* monoclinic Al5InSb6 (Pm): HSE06 calculated widest gap near the Fermi level 1.647 eV, calculated gap between filled and empty levels 1.647 eV
* tetragonal BeCa2N2 (I4/mmm): mBJ calculated widest gap near the Fermi level 2.406 eV, calculated gap between filled and empty levels 2.406 eV
* trigonal S6SnTiZr (P3m1): r2SCAN+D3(BJ) calculated widest gap near the Fermi level 0.691 eV, calculated gap between filled and empty levels 0.691 eV
* hexagonal KLaO2 (P63/mmc), Va_K⁰ defect, 32-atom supercell: r2SCAN calculated widest gap near the Fermi level 4.241 eV, calculated gap between filled and empty levels 0.000 eV